Computed values

compound, space group, system, method, remark, result
HgGeF6, R-3, -, GGA-PBEsol, without LO-TO splitting, highest Γ-point phonon frequency 604 cm-1
ZrIrP, P-62m, -, LDA, -, mean density of states in a window of roughly ±0.2 eV centred on EF 0.700 states/eV per atom
Y6Ge3Se2S, C2/m, -0.75% biaxial strain parallel to (001), SevenNet-l3i5 (machine-learned potential), -, strain energy per atom 0.707 meV per atom; ⟨σ∥⟩ (tension positive) -0.602 GPa
Ti2Li, I4/mmm, on the lattice of Ti2Ag, HISS, -, computed Eg 0.00 eV
MoMn4, I4/m, -, GGA-PBEsol, -, polycrystalline transverse sound velocity 3.131 km/s; Debye temperature (elastic) 462.3 K
Al3Ga2Sb2As3, Cm, -1% biaxial strain in the (001) plane, r²SCAN, -, average volume per atom 24.9 Å³ per atom
Al4SiC4, P63mc, +2% uniaxial strain along [1-100], PBE0, -, frequency of the lowest Γ-point optical mode (negative values denote imaginary frequencies) 84.84 cm-1
Sc2SbSe, R-3m, -, HSE, without LO-TO splitting, highest Γ-point phonon frequency 238 cm-1